DFT results

Crystal & Symmetry & Case & Method & Defect formation energy [eV] \\
\hline
monoclinic ordered Sn0.5Ge0.5O2 & P21/c, No. 14 & neutral oxygen-site vacancy (V_O) (next to 1 Ge and 2 Sn), 24-atom cell, from the pure elements & DFT-PBE & 3.35 \\